{"formula": "Hg₂AsCl₂", "sg": "No. 12", "case": "neutral V_Cl center (site 2 of 3), supercell size: 40 atoms", "xc": "DFT (r2SCAN)", "maximum atomic displacement in the host lattice [Å]": 2.442}